Computed values

Within r²SCAN, an O atom (bonded to 3 In; 3.49 Å from the defect) at an O vacancy (charge +2; the missing O was bonded to 3 In and 1 Zn; nearest metals In at 2.4 Å, In at 2.6 Å, Zn at 2.8 Å, In at 3.2 Å and Zn at 3.3 Å) in low-density a-InGaZnO$_4$ (ρ = 5.24 g/cm³) (remark: not checked against measurements; a learned potential made the glass; includes a lasting rearrangement of the glass; without the cell's charged background, about 0.2 eV higher per unit of positive charge; with the core hole its sign may differ) is found to have a ΔE$_B$(O 1s, initial state) with respect to the pristine-film O average of 0.13 eV and an O 1s binding energy shift in the initial-state approximation, relative to the same atom without the defect of 0.19 eV.